Calculated properties

## a-InGaZnO4 at a low density of 5.24 g/cm³, In atom (neighbours O at 2.01, 2.06, 2.11 and 2.17 Å; nearest metal In at 3.39 Å), quenched, defect-free, sample ID 2
r2SCAN results
remark: not checked against measurements; a learned potential made the glass
initial-state indium 1s core-electron binding energy minus its mean value in the film without defects: 0.17 eV